Task: estimate the DFT-PBEsol result for cation-anion co-doped bulk GaN in the graphite-like hexagonal phase (sheets held planar, Mg replacing 2.08% of cations and O replacing 2.08% of anions) (0 GPa, Ga47MgN47O quasirandom supercell, single configuration) (remark: not checked against measurements).
Answer: lattice constant a 3.311 Å and lattice constant c 4.716 Å

Task: estimate the r2SCAN+rVV10 result for layered hexagonal (held flat) AlN with Gd on 33.3% of the cation sites (clamped to the wurtzite phase's (0001) plane at +2% biaxial strain, one quasi-random Al32Gd16N48 cell).
Answer: effective coordination number of Al 3.6, mean bond length of Al 1.890 Å, effective coordination number of Gd 4.3, mean bond length of Gd 2.249 Å, effective coordination number of N 3.0 and mean bond length of N 1.929 Å

Task: estimate the RPBE result for Ru substituting for Al at the coincidence interface of RuAl(110) with N-terminated TiN(111) (antisite coverage of 1 per 1.64 nm², lattice matching 13:21 (surface cells), θ = 11.3°, ε(TiN) = 1.7%, -1.2%) (remark: the same calculation in r2SCAN missed its lab check; an idealized interface, with no sites tried inside the TiN).
Answer: Rice-Wang change in the work of separation per antisite atom (negative if embrittling) (antisite atom on the RuAl fracture surface) 0.08 eV

Task: estimate the optB88-vdW//rev-vdW-DF2 result for CH2C(O)CHC(CH)O* → CH2C(O)CHC(C)O* + H* on Co(0001) (remark: not checked against measurements).
Answer: reaction energy (each species adsorbed separately) 0.12 eV

Task: estimate the transition-state theory on optB88-vdW//r2SCAN+rVV10 result for the reaction O-[C5H15N2Si]* + Ru(EtCp)2 → O-Ru(EtCp)* + [C5H15N2Si]EtCp (Ru(EtCp)2 = bis(ethylcyclopentadienyl)ruthenium) at a full inhibitor layer of tris(dimethylamino)(methyl)silane (bound by SiMe(NMe2)3 + H* → SiC5H15N2* + C2H7N; 1.4 per nm²), less one molecule per cell, on amorphous SiO2 with 4.1 OH per nm² (1.45 nm² cell, gas at 10 Pa) (remark: not checked against measurements; from a constrained structure, not a true saddle; one patch of a glass that a learned potential made; the slab has a lower form; with estimated vibrations).
Answer: log10 of the rate constant of the reaction from the adsorbed state in s⁻¹ (250 °C) -36.4

Task: estimate the r2SCAN with half a core hole result for an O atom (of a hydroxyl; neighbours Zn at 1.94 Å (which has 4 O), Zn at 2.22 Å (5 O), In at 2.26 Å (6 O); H at 0.991 Å; 0.99 Å from the defect) at interstitial H (charge +1; as a hydroxyl; nearest metals Zn at 2.2 Å, Zn at 2.3 Å, Zn at 2.4 Å, In at 2.8 Å and In at 2.9 Å) in amorphous In-Ga-Zn oxide (In:Ga:Zn = 5:1:6) (1 eV broadening, energy scale calibrated to ZnO's measured peak) (remark: not checked against measurements; a learned potential made the glass).
Answer: peak cross-section of the O K-edge absorption (1st of 4 peaks) 0.96 Mb, peak cross-section of the O K-edge absorption (2nd of 4 peaks) 1.25 Mb, peak cross-section of the O K-edge absorption (3rd of 4 peaks) 1.31 Mb and peak cross-section of the O K-edge absorption (4th of 4 peaks) 0.62 Mb

Task: estimate the scalar-relativistic Hartree-Fock result for a pair of neutral Al and I atoms in vacuum (b = 0 trajectory on the lowest electronic state found, as a function of relative translational energy) (remark: not checked against measurements).
Answer: distance of closest approach (at 1000 eV) 0.551 Å and distance of closest approach (at 3000 eV) 0.3689 Å

Q: What does B2GP-PLYP-D3(BJ)//ωB97X-D3(BJ) give for the gas-phase dissociative ionization e⁻ + AsH(NHMe)2 → As(NHMe)2⁺ + H + 2 e⁻ (remark: not checked against measurements)?
A: The thermochemical threshold energy at 0 K is 8.66 eV.

Task: estimate the DLPNO-CCSD(T)/CBS//B3LYP-D4 plus ωB97M-V/SMD solvation result for the reaction HF + V(O)(OH)2(OV(O)(OH)2) → V(O)F(OH)2 + V(O)(OH)3 in aqueous solution (pure water as a continuum only, non-dissociated solutes at 1 mol/L) (remark: checked against only a few measurements; the continuum hydrates HF too weakly; a large T1 diagnostic).
Answer: Gibbs energy of reaction at 25 °C -8.3 kJ/mol

Q: What does transition-state theory on optB88-vdW//r2SCAN+rVV10 give for the reaction O-H* + Hf(MeCp)2Me2 → O-Hf(MeCp)2Me* + CH4 (Hf(MeCp)2Me2 = dimethylbis(methylcyclopentadienyl)hafnium) at a full inhibitor layer of (dimethylamino)trimethylsilane (bound by SiMe3(NMe2) + H* → SiC3H9* + C2H7N; 2.5 per nm²) on a-HfO2 (6.7 OH/nm²) (10 Pa gas pressure, 1.19 nm² cell) (remark: not checked against measurements; a surface atom is drawn up, over an unknown barrier; an unconfirmed saddle; one patch of a glass that a learned potential made; with estimated vibrations)?
A: The log10 of the net rate per site in s⁻¹, ignoring competing reactions (150 °C) is -18.1, the log10 of the net rate per site in s⁻¹, ignoring competing reactions (250 °C) is -15.3 and the log10 of the net rate per site in s⁻¹, ignoring competing reactions (350 °C) is -13.3.

Task: estimate the rev-vdW-DF2 result for the reaction Al(EtCp)Cl2* → AlCl2* + (EtCp)* on Al/Ni-terminated NiAl(110) (remark: this method puts whole depositions too far uphill).
Answer: reaction energy (each species adsorbed separately) 0.05 eV

Q: What does DFT-r2SCAN give for a Zn atom (neighbours O at 1.99, 2.00, 2.04 and 2.06 Å; nearest metal Zn at 3.05 Å; 3.54 Å from the defect) at interstitial H (charge +1; as a hydroxyl; nearest metals Zn at 2.5 Å, In at 2.6 Å, Ga at 2.6 Å, In at 3.3 Å and Ga at 3.4 Å) in amorphous 4:2:3 indium-gallium-zinc oxide (remark: such values missed their lab check; a learned potential made the glass; includes a lasting rearrangement of the glass)?
A: The quadrupole coupling C_Q of ⁶⁷Zn is 35.7 MHz and the field-gradient asymmetry η is 0.22.

Q: What does RPBE on r2SCAN+rVV10 geometries give for one Zn atom on free-standing graphene with a single C vacancy (remark: not checked against measurements)?
A: The barrier to pass through the sheet from where it lands is 1.99 eV.

Q: What does DFT-HSE06 give for wurtzite GaN with Zn on 12.5% of the cation sites and compensating vacancies on 4.17% of the N sites (stress-free, one quasi-random Ga42Zn6N46 cell) (remark: this method missed its lab check)?
A: The computed band gap (counting any defect levels) is 1.77 eV.

Q: What does RPBE on r2SCAN geometries give for an extra Rh atom in amorphous Ta50N32O18 (relaxed from the largest voids, mean over sites) (remark: the same calculation in r2SCAN missed its lab check; a learned potential made the glass; the glass settled further at some sites; other atoms move most in some hops; single hops understate the barrier to diffusion)?
A: The barrier of the easiest single hop is 1.77 eV and the solution energy at the easiest hop's saddle (against bulk Rh) is 1.84 eV.

Task: estimate the r2SCAN on HSE06 geometries result for substitutional Hg on the Ga site in InGaZnO4 [P2/m, No. 10] (ordered Ga/Zn rows, net charge 0, S = 1/2 spin state, roughly Cs-symmetric).
Answer: net spin on all the Ga atoms -0.01 electrons, net spin on all the Hg atoms 0.18 electrons, net spin on all the In atoms 0.00 electrons, net spin on all the O atoms 0.81 electrons and net spin on all the Zn atoms 0.02 electrons